| Compound | Symmetry | Theory | Remark | Result |
|---|---|---|---|---|
| LaNiIr | Imma | r2SCAN | metallic, and in good metals electrons carry most of the heat | electronic thermal conductivity by Wiedemann Franz at 300 K 18 W/(m K); bulk over shear modulus 3.50; longitudinal sound speed 4.09 km/s; transverse sound speed 1.86 km/s; mean sound speed 2.10 km/s; Debye temperature 240 K; minimum lattice thermal conductivity 0.64 W/(m K) |
| CsTlSiTe2S | C2/m | r²SCAN + SOC | - | valence spin splitting 0.00 meV; valence spin splitting coefficient α 0.00 eV Å; conduction spin splitting 0.00 meV; conduction spin splitting coefficient α 0.00 eV Å |
| LaYTeO6 | P-31c | r2SCAN | - | elastic constant (C11) 238 GPa; elastic constant (C12) 120 GPa; elastic constant (C13) 89.4 GPa; elastic constant (C33) 126 GPa; elastic constant (C44) 60.7 GPa; elastic constant (C15) 14.5 GPa |
| Ba3As4 | Fdd2 | HSE06 | - | theoretical band gap 1.01 eV |
| CaMgPt4 | F-43m | r2SCAN | - | mean Bader basin volume (Ca) 12.4 Å³; mean Bader basin volume (Mg) 6.8 Å³; mean Bader basin volume (Pt) 22.1 Å³ |
| TlCu(CO3)(OH) | No. 176 | r²SCAN+rVV10 | - | site moments (Cu) 0.70 μB |
| LaFeCo2 | No. 166 | r2SCAN | - | reflectance (450 nm) 54 %; reflectance (550 nm) 52 %; reflectance (633 nm) 56 %; reflectance (650 nm) 57 % |
| CuMn4O8 | C2/m | r²SCAN+U | - | formation energy -1.70 eV per atom |
| BaAgSn2 | No. 63 | r2SCAN | - | resistivity times mean free path along worst axis 85.5 ×10⁻¹⁶ Ω m² |
| ScTa3Fe8 | No. 160 | r²SCAN + SOC | - | orbital moments (spins along c, Sc) -0.007 μB; orbital moments (spins along a, Sc) -0.005 μB |
| CaAl2SiO6 | No. 15 | r2SCAN | - | elastic constant (C46) -7.7 GPa |
| Y3Ag4Ge4 | No. 71 | r2SCAN | - | shear modulus 52.9 GPa; Young's modulus 134 GPa; Poisson ratio 0.26; density 7.42 g/cm³; hydrostatic bulk modulus 94.5 GPa; universal anisotropy index 0.17 |